{"formula": "neutral complex [Ba(OH)2(H2O)6] in water", "case": "CN = 8, square antiprismatic, total spin 0", "xc": "B3LYP-D4/C-PCM with 12 explicit outer waters", "mean bond length from Ba to hydroxide [Å]": 2.700, "mean bond length from Ba to water [Å]": 2.934, "number of hydrogen bonds donated to the outer waters": 9, "number of hydrogen bonds accepted from the outer waters": 5}